Q: What does scalar-relativistic LDA give for an isolated neutral Be–Se atom pair (lowest electronic state found, head-on collision, by centre-of-mass energy) (remark: not checked against measurements)?
A: The minimum internuclear distance at a collision energy of 1 eV is 1.388 Å, the minimum internuclear distance at a collision energy of 3 eV is 1.329 Å, the minimum internuclear distance at a collision energy of 10 eV is 1.191 Å, the minimum internuclear distance at a collision energy of 30 eV is 0.982 Å, the minimum internuclear distance at a collision energy of 100 eV is 0.711 Å and the minimum internuclear distance at a collision energy of 300 eV is 0.509 Å.

Q: What does scalar-relativistic MP2 give for an isolated pair of neutral P and Xe atoms (lowest electronic state found, head-on collision, by centre-of-mass energy) (remark: not checked against measurements)?
A: The minimum internuclear distance at a collision energy of 1 eV is 2.713 Å, the minimum internuclear distance at a collision energy of 3 eV is 2.131 Å, the minimum internuclear distance at a collision energy of 10 eV is 1.751 Å, the minimum internuclear distance at a collision energy of 30 eV is 1.458 Å, the minimum internuclear distance at a collision energy of 100 eV is 1.129 Å and the minimum internuclear distance at a collision energy of 300 eV is 0.832 Å.

Q: What does scalar-relativistic LDA give for an isolated pair of neutral K and I atoms (lowest electronic state found, head-on collision, by centre-of-mass energy) (remark: not checked against measurements)?
A: The minimum internuclear distance at a collision energy of 1 eV is 2.098 Å, the minimum internuclear distance at a collision energy of 3 eV is 2.000 Å, the minimum internuclear distance at a collision energy of 10 eV is 1.784 Å, the minimum internuclear distance at a collision energy of 30 eV is 1.490 Å, the minimum internuclear distance at a collision energy of 100 eV is 1.162 Å and the minimum internuclear distance at a collision energy of 300 eV is 0.865 Å.

Q: What does scalar-relativistic LDA give for an isolated pair of neutral Tc and Cd atoms (lowest electronic state found, head-on collision, by centre-of-mass energy) (remark: not checked against measurements)?
A: The minimum internuclear distance at a collision energy of 1000 eV is 0.697 Å and the minimum internuclear distance at a collision energy of 3000 eV is 0.4975 Å.

Task: estimate the scalar-relativistic MP2 result for an isolated neutral Li–Cr atom pair (lowest electronic state found, head-on collision, by centre-of-mass energy) (remark: not checked against measurements).
Answer: minimum internuclear distance at a collision energy of 10 eV 1.160 Å, minimum internuclear distance at a collision energy of 30 eV 0.876 Å, minimum internuclear distance at a collision energy of 100 eV 0.620 Å, minimum internuclear distance at a collision energy of 300 eV 0.4178 Å, minimum internuclear distance at a collision energy of 1000 eV 0.2572 Å and minimum internuclear distance at a collision energy of 3000 eV 0.1443 Å

Q: What does scalar-relativistic MP2 give for an isolated neutral Kr–Hf atom pair (lowest electronic state found, head-on collision, by centre-of-mass energy) (remark: not checked against measurements)?
A: The minimum internuclear distance at a collision energy of 300 eV is 0.924 Å and the minimum internuclear distance at a collision energy of 1000 eV is 0.680 Å.

Q: What does scalar-relativistic CCSD(T) give for an isolated neutral Mn–Tl atom pair (lowest electronic state found, head-on collision, by centre-of-mass energy) (remark: not checked against measurements)?
A: The minimum internuclear distance at a collision energy of 300 eV is 0.889 Å.

Task: estimate the scalar-relativistic PBE0 result for an isolated neutral Na–Ar atom pair (lowest electronic state found, head-on collision, by centre-of-mass energy) (remark: not checked against measurements).
Answer: minimum internuclear distance at a collision energy of 1 eV 2.129 Å, minimum internuclear distance at a collision energy of 3 eV 1.825 Å, minimum internuclear distance at a collision energy of 10 eV 1.508 Å, minimum internuclear distance at a collision energy of 30 eV 1.202 Å, minimum internuclear distance at a collision energy of 100 eV 0.841 Å and minimum internuclear distance at a collision energy of 300 eV 0.604 Å